* NbS₂F₂ (P1̄, No. 2): rVV10 enthalpy of formation -2.0 eV per atom